compound & system & method & remark & reverse reaction barrier with respect to separately adsorbed products [eV] \\
\hline
the reaction NiCl2* → NiCl* + Cl* on Si-terminated NiSi2(111) precovered with 8.7 Cl per nm² & 1.15 nm² cell & r2SCAN+rVV10//rev-vdW-DF2 & the same calculation in rev-vdW-DF2 missed its lab check on clean surfaces' barriers; the surface itself rearranges; the layer rearranges into a higher form than its reference, and a lower one may exist; the saddle has no imaginary mode on a rigid slab & 1.01 \\
the reaction AlH(CH3)2* → Al(CH3)2* + H* on Al/Ir-terminated IrAl(110) precovered with 7.8 Cl per nm² & 1.02 nm² cell & rev-vdW-DF2 & this method missed its lab check on clean surfaces' barriers; the saddle has no imaginary mode on a rigid slab; the layer rearranges into a higher form than its reference, and a lower one may exist; the saddle is mainly another motion than the bond's breaking & 0.60 \\